DFT results

* amorphous InGaZnO4 with 6.9 OH per nm², surface Ga atom (bonded to 4 O, and to O of the adsorbate; 2.4 Å below the adsorbate-free surface's top heavy atom) beside reacted hexafluoroacetylacetone (enol) (split into C5HF6O2 (on Ga) and H (on O)), coverage 0.86 per nm²: PBEsol ΔSCF on r2SCAN+rVV10 geometries (remark: its lab check passed, but had no case like this; one small patch, and a learned potential made the glass; the surface is metastable, as it has a lower form; its calibration, in a metal, may not carry over; other products may be lower) binding energy E_b of the gallium 2p3/2 level with respect to the vacuum level of the surface without adsorbates (calibrated to one measured line) 1122.11 eV